DFT results

Task: estimate the PET-MAD-S 1.6 (machine-learned potential) result for rock-salt HfC (space group Fm-3m) (+1.12% shear strain between [001] and [110]).
Answer: lowest optical phonon at the zone centre (negative if imaginary) 409.4 cm⁻¹

Task: estimate the LDA result for MgCdSn₂O₄ (space group P4mm, No. 99).
Answer: mean electron effective mass 0.41 electron masses